First-principles data

DFT (r2SCAN) run on paraelectric LiNbO₃ (remark: doubtful: it includes the strain energy of another functional's geometry) finished: E_form = -2.83 eV atom⁻¹; vs experiment: LiNbO3 (hexagonal, R3c): formation enthalpy -1365.2 kJ/mol (298 K)
PET-OMAD-S (machine-learned potential) run on Na2SnPbI6 (P4/m) finished: E_form = -0.87 eV atom⁻¹
PW91 run on NZr (No. 194) (remark: doubtful: it includes the strain energy of another functional's geometry) finished: E_form = -1.75 eV atom⁻¹; vs experiment: NZr (Fm-3m): formation enthalpy -87 kcal/mol (298 K)
PBE+U run on Gd₅Ge₂Si (No. 63) finished: E_form = -0.71 eV atom⁻¹